Simulation summary

| Crystal | Space group | Functional | Remark | Total magnetic moment per atom [μ_B/atom] |
|---|---|---|---|---|
| intermetallic Li3Sc3Pd2Sn3 | P3m1, #156 | r2SCAN | - | 0.0 |
| lithium calcium uranium fluoride LiCaUF8 | I-4, #82 | r2SCAN | the magnetic order is undecided | 0.1 |
| Cu5ScS4 | C2/m | r2SCAN | - | 0.0 |
| Br7I7Si6 | P1, #1 | r2SCAN+D4 | - | 0.0 |